barium sulfate (space group Pnma), (110) surface; DFT-r2SCAN; surface energy γ 0.5 J/m^2